Computed values

According to r²SCAN+rVV10, Sc2Mg2O [Fd-3m] has a B0 of 74 GPa. According to r²SCAN+rVV10, lead metaniobate [R3m] (no spin) has a mass density of 6.44 g cm⁻³ and an atomization energy per atom of 6.30 eV/atom. In the lab, PbNb2O6 (phase not stated) shows a density of 6.6 g/cm³ (298 K).